Calculated properties

The (110) face of sinoite (Si<sub>2</sub>N<sub>2</sub>O) (14.1 Å thick layer) was studied in PBE+D4 (remark: doubtful: it includes the strain energy of another functional's geometry), where its surface energy equals 2.1 J/m².
Within WC, the (11-20) face of CdInAlO<sub>4</sub> (R3m) (8.4 Å thick layer) (remark: doubtful: it includes the strain energy of another functional's geometry) is found to have a surface energy of 1.1 J/m².
The (11-20) surface of GeC (R-3m) (6.5 Å film) was studied in PBE, where its surface energy equals 1.3 J/m².
The (100) face of Li<sub>2</sub>GeO<sub>3</sub> (Cmc2<sub>1</sub>) (4.8 Å thick layer) was studied in RPBE (remark: doubtful: it includes the strain energy of another functional's geometry), where its surface energy equals 0.5 J/m².